First-principles data

1. amorphous mixed oxide of indium, gallium and zinc in the atomic proportions 2:1:2, Ga atom (bonded to 4 O; to 5 O without the defect; 1.97 Å from the defect) at an O vacancy (charge +2; the missing O was bonded to 2 In, 1 Ga and 1 Zn; nearest metals Zn at 1.9 Å, Ga at 2.0 Å, In at 2.4 Å, In at 2.6 Å and Ga at 3.3 Å): HSE06 on r2SCAN geometries (remark: such values missed their lab check; a learned potential made the glass) ⁷¹Ga QCC (C_Q) 20.3 MHz
2. an isolated pair of neutral Y and W atoms, lowest electronic state found, classical scattering by the repulsive part of the potential, W striking Y at rest, by laboratory energy: scalar-relativistic r2SCAN (remark: not checked against measurements) nuclear stopping power per unit atomic number density at 307 eV 659 eV Å², nuclear stopping power per unit atomic number density at 920 eV 1310 eV Å², nuclear stopping power per unit atomic number density at 3068 eV 2510 eV Å², nuclear stopping power per unit atomic number density at 9203 eV 4180 eV Å²
3. bare W(110), HfCl4 adsorbed on a full inhibitor layer of methanesulfonic acid (bound by MeSO3H → CH3SO3* + ½ H2; 6.1 per nm²), 1.48 nm² cell: r2SCAN+rVV10 shortest distance from the molecule's Hf to an inhibitor's O 2.20 Å, z-position of the precursor Hf relative to the top heavy atom of the undisturbed layer 2.3 Å, Q_Bader(adsorbate) -0.08 e
4. adsorbed CHNH₂ on Ru(101̄5): rev-vdW-DF2 nearest-neighbour C_ads–Ru_surf distance 2.03 Å, nearest-neighbour N_ads–Ru_surf distance 2.20 Å, d_C–H of the adsorbed species 1.10 Å, d_C–N of the adsorbed species 1.42 Å, maximum N-H bond length within the adsorbate 1.03 Å
5. amorphous HfO₂ with 6.7 OH/nm², reaction [C4H10O3P]H* + Hf(NMe2)4 → [C4H10O3P]Hf(NMe2)3* + HNMe2 (Hf(NMe2)4 = tetrakis(dimethylamido)hafnium) at a full inhibitor layer of butylphosphonic acid (bound by BuPO3H2 + OH* → PC4H10O3* + H2O; 3.3 per nm²), 1.19 nm² periodic slab, gas held at 10 Pa: transition-state theory on r2SCAN+rVV10 (remark: not checked against measurements; from a constrained structure, not a true saddle; one patch of a glass that a learned potential made; the separated products may be too high; the top may be a constrained point on the way into the layer; with estimated vibrations) log10(r_net / s⁻¹) per site at 150 °C, competing reactions neglected -3.6, log10(r_net / s⁻¹) per site at 250 °C, competing reactions neglected -4.4, log10(r_net / s⁻¹) per site at 350 °C, competing reactions neglected -4.9
6. bare amorphous InGaZnO4, O atom (bonded to C; one of 5 alike) of intact adsorbed W(CO)6, coverage 0.86 per nm²: r2SCAN+rVV10 (remark: one small patch, and a learned potential made the glass; a bond of the surface opens) internuclear distance of the oxygen-carbon bond 1.15 Å, height along the surface normal, measured from the adsorbate-free slab's topmost heavy atom -1.0 Å
7. NiSi (space group Pnma), interstitial C: LAK + defect scattering theory (remark: not checked against measurements) average residual resistivity per at.% over crystal directions, dilute limit 26.9 μΩ cm per at.%
8. O vacancy with added NH near the interface of amorphous Al2O3 on bixbyite In2O3(001), distance from interface 1 into the amorphous Al₂O₃: 0.1 Å: TASK (remark: one site in one model; shallow levels aren't counted) charge state of lowest formation energy with E_F at the VBM of In₂O₃ in the bixbyite structure 1 e, thermodynamically stable charge state q at E_F = E_c of bixbyite In₂O₃ 0.00 e
9. methylated amorphous SiO₂ with 2.8 Si-CH₃/nm² and 1.4 OH/nm² (model of SiOCH), bis(ethylbenzene)molybdenum adsorbed, 1.45 nm² periodic slab, gas held at 10 Pa: transition-state theory on r2SCAN+rVV10 (remark: not checked against measurements; one patch of a glass that a learned potential made; the slab may have a lower form) log10(equilibrium coverage) of the molecularly adsorbed species at 250 °C, as a fraction of sites and with reactions neglected -6.8
10. Li₂Tl (space group No. 63), structure optimized with r2SCAN, axes chosen so that b > c > a: r2SCAN + SOC G/A (ballistic) across (111) 0.464 ×10¹⁵ S/m²
11. AlH₂Cl/Al₃Sc(111) with mixed Al/Sc termination: optB88-vdW//rev-vdW-DF2 (remark: the same calculation in rev-vdW-DF2 missed its lab check on binding energies; some starts fell apart, so it may be short-lived) harmonic ΔG_ads at 200 °C, 10 Pa -0.44 eV, harmonic ΔG_ads at 300 °C, 10 Pa -0.19 eV, harmonic ΔG_ads at 400 °C, 10 Pa 0.06 eV
12. Si(100)-(2×1) surface with every surface dimer terminated by one Cl per atom, etch step (*Si)SiCl3 → *SiCl + SiCl2(g) (SiCl2 leaving; once the site has reacted with 2 HCl), 1.18 nm² surface cell: ωB97M-V//r2SCAN+rVV10 (remark: r2SCAN+rVV10 missed its lab check on barriers; includes the strain of a crowded layer) activation barrier 1.78 eV, backward barrier from the adsorbed product state 0.94 eV
13. ferroelectric LiTaO3 (space group R3c), Zr on Ta's site: DFT (r2SCAN) number of unpaired spins in charge state +3 0.0, number of unpaired spins in charge state 0 1, number of unpaired spins in charge state -1 0.0
14. gas-phase dissociation AlH(OEt) → Al(OEt) + H: CCSD(T)//ωB97X-D3(BJ) (remark: not checked against measurements) energy required to break the bond at T = 0 K 1.42 eV
15. amorphous Al2O3 with 7.2 OH per nm², full inhibitor layer of FC6H4NH2 (bound by FC6H4NH2 + OH* → C6H5NF* + H2O), 1.11 nm² cell, 3.6 molecules per nm²: r2SCAN+rVV10 (remark: one patch of a glass that a learned potential made; the full layer is unfavourable at 200 °C and 100 Pa; the slab has a lower form) maximum gap diameter in the layer after loss of its most weakly bound molecule 3.0 Å
16. copper (space group No. 225), free-standing (111) nanofilm (thickness 1.24 nm), 6 monolayers: RPBE on rescaled r2SCAN geometries (remark: this method missed its lab check on elements' work functions) work function 4.58 eV